Simulation summary

At the DFT (r2SCAN) level, a Pb-on-Ag substitution (Pb_Ag) (8-fold site) in Ag4Rb2S3 (space group C2/m, no. 12) (x_Pb = 12.5%) (remark: doubtful) shows a net spin moment of the cell of 0.200 μB and a largest spin moment on one atom of 0.034 μB. According to evGW0@PBEsol, thortveitite-type In2Ge2O7 has a calculated widest gap near the Fermi level of 3.760 eV and a calculated gap between filled and empty levels of 3.760 eV. Experiment gives it a band gap of 4.43 eV. According to DFT (r2SCAN), Mg2InSbN4 (space group Pmn21) has a lattice constant a of 6.832 Å, a lattice constant b of 5.943 Å and a lattice constant c of 5.487 Å. According to DFT (PBEsol), Nb2Na2Se3S (space group P3m1, no. 156) (remark: without LO-TO splitting) has a highest zone-center phonon frequency of 386 cm-1. At the DFT-LDA level, PtHfCa4O8 (space group P2/m, no. 10) (remark: doubtful: it includes the strain energy of another functional's geometry) shows an energy of mixing from Ca2PtO4 and Ca2HfO4 in the Pbam structure of 0.505 meV/atom. According to vdW-DF-C09, BiSbSi2O7 (space group C2, no. 5) (remark: doubtful: it relaxed to a cell whose proportions differ from the given one's by over 8%) has a formation energy of -2.2 eV/atom. At the hybrid DFT (HSE06) level, a Ge-on-Sn substitution (Ge_Sn) (site 1 of 2) in Sn3CuPd12 (space group P4/mmm, no. 123) (on 1 of 6 sublattice sites) shows a substitution energy of 0.3 eV. According to AM05, a neutral vacancy on the Cd sublattice (V_Cd) (next to 4 Se) in Cd4Mg2S3Se3 (space group P3m1, no. 156) (pure-element reservoirs, 48-atom supercell) (remark: doubtful: it includes the strain energy of another functional's geometry) has a formation energy of 3.5 eV. At the HISS level, the (10-10) surface of Sc3Zn4Si2 (space group P-62m) (11.1 Å film) shows a density of states within about 0.2 eV of the Fermi level of 0.248 states/eV per atom. At the DFT (r2SCAN) level, BaGa3 (space group P63/mmc) shows a volume of 26 Å³/atom. At the DFT (r2SCAN) level, Ga4SrBaO8 (space group P-31m, no. 162) shows a lattice constant a of 5.381 Å and a lattice constant c of 8.128 Å. According to DFT (r2SCAN), the Al4NiCoRu2 (100) surface (space group I4/mmm, no. 139) (t_film = 4.2 Å) has a mean distance to the nearest neighbour of 2.444 Å, a distance between the film's outermost nuclei of 2.109 Å and a shortest distance between two atoms of 2.399 Å. According to DFT (PBEsol), Zn2Be2TeSe3 (space group Pm, no. 6) has a mean distance from Te to its 4 nearest neighbours of 2.480 Å and a mean distance from Se to its 4 nearest neighbours of 2.358 Å. At the HISS+SOC level, a sheet of CaBiBS4 (space group C2/m) (2 layers) shows a calculated smallest direct gap of 3.254 eV. At the r2SCAN+rVV10+SOC level, the In3Pd2Sc3 (10-10) surface (space group P-62m, no. 189) (t_film = 19.2 Å) shows a density of states within about 0.2 eV of the Fermi level of 0.652 states/eV per atom. According to hybrid DFT (HSE06), TiRhP (space group F-43m) has a lattice constant a of 5.694 Å, a density of 6.538 g/cm³, a mean distance to the nearest neighbour of 2.466 Å and a mean distance from P to its 4 nearest neighbours of 2.466 Å. At the vdW-DF-cx level, a neutral vacancy on the Te sublattice (V_Te) (site 1 of 2) in Cd3Mg3S4Te2 (space group Pm, no. 6) (pure-element reservoirs, 48-atom supercell) (remark: doubtful: it includes the strain energy of another functional's geometry) shows a formation energy of 2.0 eV. At the optPBE-vdW level, AuCuO2 (space group P6_3/mmc, no. 194) shows a density of states within about 0.2 eV of the Fermi level of 0.790 states/eV per atom, a spin polarisation near the Fermi level of 9.35 % and a largest spin moment on one atom of 0.524 μB. At the DFT (r2SCAN) level, W substituting for Ta in La2TaIr3Si4 (space group P-4m2) (1 in 4) shows a density of states within about 0.4 eV of the Fermi level of 0.576 states/eV per atom. According to hybrid DFT (HSE06), the FeLa (11-20) surface (space group R-3m, no. 166) (t_film = 5.9 Å) (remark: doubtful: it includes the strain energy of another functional's geometry) has a surface energy of 0.9 J/m2. According to mBEEF, an Al-on-Sn substitution (Al_Sn) in SnAuPd2Sb (space group P3m1, no. 156) (on 1 of 6 sublattice sites) has a density of states within about 0.4 eV of the Fermi level of 0.366 states/eV per atom. According to DFT (PBEsol), a neutral vacancy on the Ru sublattice (V_Ru) (next to 8 Ru and 4 W) in IrRu5W2 (space group I4/mmm, no. 139) (pure-element reservoirs, 32-atom supercell) has a formation energy of 3.1 eV. According to DFT (PBEsol), SiGe3C6 (space group Cm, no. 8) has a volume of 10 Å³/atom. According to mBEEF, the AlScO3 perovskite (100) surface (t_film = 7.8 Å) (remark: doubtful: it includes the strain energy of another functional's geometry) has a surface energy of 1.7 J/m2.